Simulation summary

Compound  Space group  System  Theory  Remark  Result
antipolar Pbca phase of HfO2 with 75% of the cations replaced by Zr, layer by layer, in adjacent cation planes normal to the b axis of the ferroelectric phase  -  stress-free, Zr24Hf8O64 cell  GGA-PBEsol  not checked against measurements  E − E_Pca2_1 -12.6 meV per formula unit
beta-gallium oxide  -  palladium in an interstitial position, in the lowest form on its migration path  HSE  not checked against measurements  minimum principal component of the elastic dipole tensor for q = 0 (positive = expansive) 13.5 eV; intermediate eigenvalue of the elastic dipole tensor in charge state 0 (positive for lattice expansion) 21.0 eV; maximum eigenvalue of the elastic dipole tensor P_ij for q = 0 (positive = expansive) 22.7 eV
gaseous AlHMe2  -  name: hydridodimethylaluminium (DMAH)  r2SCAN-D4//ωB97X-D3(BJ)  -  adiabatic ionization energy 8.99 eV
N* on Ru(0001) with 9.8 pre-adsorbed CH* per nm²  -  1.02 nm² cell  optB88-vdW//rev-vdW-DF2  the same calculation in rev-vdW-DF2 missed its lab check on clean surfaces  reaction energy of formation from gaseous NH3 and gaseous H2 0.37 eV; change in adsorption energy relative to the clean surface (positive = weaker binding) 0.74 eV
amorphous Si3N4 with 4.3 NH2 and 4.3 NH per nm², carrying the product of N-H* + RuCp2 → N-Ru(C5H5)* + CpH  -  H2 adsorbed, 1.16 nm² cell  rev-vdW-DF2//r2SCAN+rVV10  not checked against measurements; one patch of a glass that a learned potential made; the reference surface relaxed to a lower form; the slab has a lower form  molecular ΔE_ads (negative for binding) -0.08 eV
formation of SiCl3 and SiH3Cl from SiCl4 and SiH3 via gas-phase abstraction  -  -  PW6B95-D3(BJ)//ωB97X-D3(BJ)  the same calculation in ωB97M-V missed its lab check on activation energies  enthalpy of the doublet transition state relative to the separated reactants at 298 K 55.1 kJ mol⁻¹
formation of ZrCl3 and SiCl4 from ZrCl4 and SiCl3 via gas-phase abstraction  -  -  ωB97M-V//ωB97X-D3(BJ)  -  Eckart κ(T) for the highest transition state at T = 100 °C 1; Eckart κ(T) for the highest transition state at T = 200 °C 1; Eckart κ(T) for the highest transition state at T = 300 °C 1; Eckart κ(T) for the highest transition state at T = 400 °C 1
InGaZnO4 in the amorphous state  -  O atom (bonded to 1 In, 1 Ga and 1 Zn; 3.51 Å from the defect) at an O vacancy (charge 0; the missing O was bonded to 1 In, 1 Ga and 1 Zn; nearest metals In at 1.6 Å, Ga at 1.6 Å, Zn at 2.7 Å, Zn at 3.1 Å and Ga at 3.4 Å)  r²SCAN  not checked against measurements; a learned potential made the glass; with the core hole its sign may differ  initial-state O 1s core-level binding energy shift relative to the O average in the defect-free film -0.12 eV; defect-induced initial-state shift in the O 1s binding energy of the same atom 0.12 eV
non-crystalline In–Ga–Zn oxide with [In]:[Ga]:[Zn] = 10:1:1  -  O atom (bonded to 4 In at 2.05 to 2.41 Å), defect-free, quenched sample 2  r²SCAN  such values missed their lab check; a learned potential made the glass  NQCC C_Q for ¹⁷O 2.05 MHz; quadrupolar asymmetry 0.73
gaseous WCp2H  -  name: bis(cyclopentadienyl)hydridotungsten  ωB97X-D3(BJ)  -  zero-point energy E_ZP 4.843 eV
gaseous Fe(CO)4(OH2)  -  name: aquatetracarbonyliron  PBE0-D3(BJ)//ωB97X-D3(BJ)  not checked against measurements  E(neutral) − E(anion) at the optimised anion geometry (weakly bound fragments) 3.16 eV
the gas-phase abstraction Ga(C2H5)3 + OH → Ga(C2H4)(C2H5)2 + H2O  -  -  ωB97X-D3(BJ)  -  C–H interatomic distance for the bond that reacts in the first reactant 1.10 Å; first-reactant Mayer bond order for the C–H bond that undergoes reaction 0.97; atomic charge of Ga in the first reactant from Hirshfeld population analysis 0.50 e; Hirshfeld charge q(C) at the first reactant's reaction site -0.13 e
Si(001) surface with a 2×1 surface unit cell and Cl termination  -  reaction SiCl2(g) + Cl* → SiCl3* (insertion in a surface bond) at a surface Si atom, 2.36 nm² cell  r2SCAN+rVV10  not checked against measurements  ΔE_ads before reaction (negative if bound) -0.28 eV; overall reaction energy, from the separated reactants to the product -1.67 eV
gas-phase reaction SeI2 + NH3 → SeI(NH2) + HI  -  -  PBE0-D3(BJ)  -  transition-state imaginary wavenumber (magnitude) 358 cm⁻¹; transition-state N-H bond length (bond being broken) 1.480 Å; transition-state Se-I bond length (bond being broken) 3.616 Å; d_TS(I-H), forming bond 1.770 Å; d_TS(Se-N), forming bond 1.861 Å
AlI on the Al/Sc-terminated (111) surface of Al3Sc  -  -  detailed balance with unit sticking on r2SCAN+rVV10//rev-vdW-DF2  the same calculation in rev-vdW-DF2 missed its lab check on binding energies  desorption rate constant at 200 °C, log10(k/s⁻¹) -11.1; desorption rate constant at 300 °C, log10(k/s⁻¹) -6.4; desorption rate constant at 400 °C, log10(k/s⁻¹) -3.1
a free-standing (011) film of 8 cation layers cut from monoclinic (P21/c) ZrO2  -  with 1 × (O replaced by NH) on each face per 38 Å² cell  r2SCAN+rVV10  not checked against measurements  cation interlayer distance d_1,2, counted from the surface and averaged over the two sides of the slab 1.324 Å; cation interlayer distance d_2,3, counted from the surface and averaged over the two sides of the slab 2.244 Å; cation interlayer distance d_3,4, counted from the surface and averaged over the two sides of the slab 1.510 Å; cation interlayer distance d_4,5, counted from the surface and averaged over the two sides of the slab 2.173 Å
polar o-Hf0.5Zr0.5O2 with 3.12% of the cations replaced by Mg and 1.56% of the O sites left vacant as compensation  -  (111) film at -3% biaxial strain, one quasi-random Zr16Hf15MgO63 cell, single domain, axis 1 the long one and 3 along the polarization as counted from fluorite  r2SCAN+rVV10  -  clamped-ion piezoelectric coefficient e33 0.60 C/m2; e33^int -2.84 C/m2; unrelaxed-ion elastic constant C33 467 GPa
pristine TaC(100)  -  surface Ta atom (bonded to 5 C; 0.2 Å below the surface's top heavy atom; one of 13 alike)  r2SCAN ΔSCF on r2SCAN+rVV10 geometries  its lab check passed, but had no case like this  Ta 4f7/2 CLS relative to the substrate component -0.10 eV; Ta 4f7/2 initial-state shift vs. the substrate line -0.08 eV; Ta 4f7/2 XPS shift due to final-state effects, measured from the substrate's own peak -0.02 eV
first intermediate in the aqueous cleavage of the Si-N bond of SiH(NH2)2-NHSiH3 (a cluster model of hydrogen-rich nitride or polysilazane) by water (helped by H3PO4)  -  3 further explicit waters, etchant at 1 mol/L, associative path; at this point: adduct  ωB97M-V/SMD//B3LYP-D4  -  WBI of the Si–N bond to the leaving group 0.78; intrinsic atomic orbital (IAO) charge on the Si center 1.50 e; IAO partial charge of the leaving nitrogen atom -1.18 e; Si-O Wiberg bond order (new bond) 0.47
cubic yttrium oxide  -  oxygen vacancy neighboring an oxygen vacancy, charge -1, spin 1/2, about C2 symmetry, nucleus: Y with 5 O at 2.28 to 2.31 Å, 3.96 Å from the atom with the most spin, mean of 2 alike  DD-PBE0 on HSE06 geometries  hardly checked against measurements for such a metal; the orbital term is left out, and may be large; the isotropic part lacks core polarization  isotropic part of the ⁸⁹Y hyperfine tensor -39.3 MHz; ⁸⁹Y dipolar hyperfine coupling constant T (A∥ = A_iso + 2T) -2.12 MHz
monoclinic HfO2  P21/c  interstitial Rh, net spin 0 μB at charge +3 and 1 μB at charge +2  DD-r2SCAN  a lower electronic state was found; such values missed their lab check  photon energy of vertical emission on electron capture at charge +3, if radiative 2.65 eV
TaAl3  I4/mmm  D022 structure, in tension along [110], other stresses relaxed  r²SCAN  -  minimum Ta–Al distance at maximum stress among atoms that are neighbors in the unstrained crystal 2.68 Å; largest separation of initially neighbouring tantalum and aluminum atoms at the highest stress reached 3.18 Å; smallest aluminum–aluminum separation at maximum stress between atoms that were neighbours at zero strain 2.68 Å; longest Al–Al bond length at peak stress (bonds as defined in the unstrained crystal) 3.18 Å
polar o-Hf0.5Zr0.5O2 with 3.12% of the cations replaced by Zn and 1.56% of the O sites left vacant as compensation  -  stress-free, one quasi-random Zr16Hf15ZnO63 cell, uniform polarization reversal with the polar and spacer layers swapping roles  r2SCAN+rVV10  not checked against measurements; another path to the same state is lower  ferroelectric switching barrier 102.6 meV per formula unit
amorphous SiO2 containing one OH for every six silicon atoms (simulated as Si36O75H6)  -  one NH3 molecule  transition-state theory on PBE0-D3(BJ) on r2SCAN+rVV10 geometries  not checked against measurements; the glass is a bond-switching model; uncertain by an order of magnitude or more; a real film may be far more permeable; in some cells what the saddle joins is unconfirmed, or the barrier is only a lower bound for its path, or a lower path may be missing, or one of the path's saddles is unconfirmed, so the barrier may be too low  5-cell median of log₁₀ permeability at 200 °C in the dilute limit, with permeability in mol·m/(m²·s·Pa) -20.2; 5-cell median of log₁₀ permeability at 400 °C in the dilute limit, with permeability in mol·m/(m²·s·Pa) -19.0